First-principles data

Crystal  Symmetry  Functional  Remark  Formation energy from the elements [eV atom⁻¹]
Cd2Fe3Ge  R-3m, rhombohedral  WC  doubtful: it includes the strain energy of another functional's geometry  0.1